Calculations on NbSe$_{4}$W (No. 187) with optB88-vdW yield an electronic DOS in a window of about ±0.4 eV centered on the Fermi energy of 0.416 states/eV per atom.
Calculations on substitutional molybdenum on the rhenium site in CsO$_{4}$Re (No. 70) (1 in every 4 substituted) with DFT (PBEsol) yield a total spin magnetic moment of the cell of 1.001 μ_B and a largest local spin magnetic moment μ$_{spin}$ of 0.202 μ_B.